- trigonal CsVMoO6 [No. 143]: HSE theoretical band gap 4.26 eV
- trigonal SrGaNpO6 [No. 163]: HSE theoretical band gap 2.97 eV
- tetragonal Ba2SrCr2O6 [No. 139]: HSE theoretical band gap 2.00 eV
- tetragonal K2BaOsO4 [No. 119]: HSE theoretical band gap 1.59 eV
- trigonal CuPdAsO6 [No. 163]: HSE theoretical band gap 0.52 eV
- orthorhombic Y2ScSbO7 [No. 74]: HSE theoretical band gap 4.74 eV
- orthorhombic LiZnP3O9 [No. 19]: HSE theoretical band gap 7.37 eV
- triclinic LaCuW2O8 [No. 2]: r²SCAN theoretical band gap 1.58 eV
- monoclinic LiAg2UCl8 [No. 10]: HSE theoretical band gap 1.81 eV
- monoclinic CaHf(AsO4)2 [No. 12]: HSE theoretical band gap 5.43 eV
- monoclinic BaRu2O8 [No. 12]: HSE theoretical band gap 1.08 eV
- tetragonal CaInAs [No. 129]: HSE theoretical band gap 0.00 eV
- triclinic MnTi5(PO4)6 [No. 1]: HSE theoretical band gap 1.37 eV
- orthorhombic La2CuGaS5 [No. 36]: HSE theoretical band gap 1.90 eV
- orthorhombic MnFe14Zn [No. 65]: r²SCAN theoretical band gap 0.00 eV
- orthorhombic Y3Pt [No. 62]: r²SCAN theoretical band gap 0.00 eV
- monoclinic RbCa2CeCl8 [No. 10]: HSE theoretical band gap 4.86 eV
- monoclinic ScZrS3 [No. 11]: HSE theoretical band gap 0.00 eV
- cubic GaPaF6 [No. 225]: HSE theoretical band gap 3.79 eV
- rhombohedral Na3Tl3NiBr8 [No. 166]: HSE theoretical band gap 2.89 eV
- monoclinic SrAgCdF6 [No. 5]: HSE theoretical band gap 2.90 eV
- Mg2NiH4 [C2/c]: HSE theoretical band gap 2.51 eV [measured: band gap = 1.68 eV (low-temperature monoclinic, powder, resistivity and reflection)]
- tetragonal Ti2MnRh [No. 123]: r²SCAN theoretical band gap 0.00 eV
- trigonal Gd6RuSi2S14 [No. 143]: r²SCAN theoretical band gap 1.36 eV